Computed values

1. V_O–2H complex near the interface of m-HfO₂(001) on a-SiO₂, 2.5 Å from interface 1 in m-HfO₂: DFT-r2SCAN (remark: one site in one model; a metastable level in HSE06; the passivant doesn't stay bonded at the defect; its depth differs with its charge; the same calculation in HSE06 missed its lab check) ε(+4/+3) − E_VBM (monoclinic HfO₂) 1.90 eV, ε(+3/+2) − E_VBM (monoclinic HfO₂) 0.56 eV